ordered YAu2In0.5Ga1.5 (#115) by DFT-r2SCAN -> E_form -0.64 eV/atom
Y3Mg3Cu2Zn (#189) by DFT-r2SCAN -> E_form -0.23 eV/atom
La8Sn5Te (#82) by DFT-r2SCAN -> E_form -1.03 eV/atom
LaMg4Pt2 (#136) by DFT-r2SCAN -> E_form -0.75 eV/atom
CrCo5Al4 (#123) by DFT-r2SCAN -> E_form -0.39 eV/atom
Th3Pt4Al4 (#71) by DFT-r2SCAN -> E_form -1.20 eV/atom
CaMgRhGe2 (I-4m2) by DFT-r2SCAN -> E_form -0.59 eV/atom
HfZr3Ge2C2 (P3m1) by DFT-r2SCAN -> E_form -0.90 eV/atom
Sc3RhIr2 (P4/mmm) by DFT-r2SCAN -> E_form -1.11 eV/atom
Cs2KGdBr6 (#225) by r²SCAN+rVV10 -> E_form -2.09 eV/atom
Y4SbPS2 (#10) by DFT-r2SCAN -> E_form -1.93 eV/atom
EuHfP2 (#166) by DFT-r2SCAN -> E_form -1.52 eV/atom